Calculated properties

Task: estimate the r2SCAN meta-GGA result for MgSO4 [Cmcm] (at 300 K).
Answer: upper cut-off frequency enclosing 50% of the integrated spectral thermal conductivity κ(ω) 119 cm^-1 and upper cut-off frequency enclosing 90% of the integrated spectral thermal conductivity κ(ω) 226 cm^-1

Task: estimate the r2SCAN meta-GGA result for cubic F10KY3.
Answer: electron Fröhlich coupling constant 5.80, Fröhlich α (holes) 16.1 and average longitudinal optical (LO) phonon energy 49 meV

Q: What does r2SCAN meta-GGA give for Ag5BS4 [Pmmn] (remark: without LO-TO splitting)?
A: The maximum zone-center phonon frequency (no LO-TO splitting) is 625 cm^-1.

Task: estimate the r2SCAN + spin-orbit coupling result for CB electrons in Cs2H4Pd [P4_2/mnm].
Answer: thermopower S with 1e+18 carriers/cm³ at 600 K -665 μV K⁻¹, thermopower S with 1e+19 carriers/cm³ at 600 K -467 μV K⁻¹, thermopower S with 1e+20 carriers/cm³ at 600 K -274 μV K⁻¹ and thermopower S with 1e+21 carriers/cm³ at 600 K -114 μV K⁻¹

Task: estimate the r2SCAN meta-GGA result for CuHg2InS4 [Pmn2_1] (at 300 kelvin).
Answer: ω at 50% κ_ph accumulation (100 nm grains) 49 cm^-1 and ω at 90% κ_ph accumulation (100 nm grains) 103 cm^-1

Q: What does r2SCAN+rVV10 give for AgCd2InS4 [Cm]?
A: The average on-site harmonic force constant for silver is 51 N/m, the average on-site harmonic force constant for cadmium is 100 N/m, the average on-site harmonic force constant for indium is 151 N/m and the average on-site harmonic force constant for sulfur is 128 N/m.

Q: What does r2SCAN + spin-orbit coupling give for mobile holes (h⁺) in cubic OSZr?
A: The thermopower S with 1e+18 carriers/cm³ at 900 K is 736 μV K⁻¹, the thermopower S with 1e+19 carriers/cm³ at 900 K is 538 μV K⁻¹, the thermopower S with 1e+20 carriers/cm³ at 900 K is 342 μV K⁻¹ and the thermopower S with 1e+21 carriers/cm³ at 900 K is 164 μV K⁻¹.

Q: What does r2SCAN+rVV10 give for WSe2 [P63mc] (at 600 K)?
A: The lattice thermal conductivity is 19 W/(m·K), the isotopically pure lattice thermal conductivity is 19 W/(m·K), the lattice thermal conductivity κ_L for 100 nm grains is 10 W/(m·K), the thermal diffusivity of the lattice is 9.5 mm²/s, the constant-volume volumetric heat capacity ρc_v is 1.95 MJ/(m³ K) and the mode-heat-capacity-weighted average anharmonic linewidth as a percentage of frequency is 0.50.

Task: estimate the HSE06 hybrid DFT result for chalcopyrite As2BeSi.
Answer: electronic contribution to the dielectric constant 9.31, real part of the refractive index 3.05, birefringence magnitude 0.014, reflectivity below the band gap 0.256 and high-frequency polarizability α_∞ 13.3 Å³ per formula unit

Task: estimate the r2SCAN meta-GGA result for AgCrS4Zr [Imma] (at 300 kelvin).
Answer: upper cut-off frequency enclosing 50% of the integrated spectral thermal conductivity κ(ω) 39 cm^-1 and upper cut-off frequency enclosing 90% of the integrated spectral thermal conductivity κ(ω) 146 cm^-1

Q: What does r2SCAN meta-GGA give for As2Be2Mg [P-3m1]?
A: The static dielectric constant κ is 18.

Task: estimate the r2SCAN meta-GGA result for Fe2C2N3H3F5 [C2/c].
Answer: formation enthalpy -1.2 eV/atom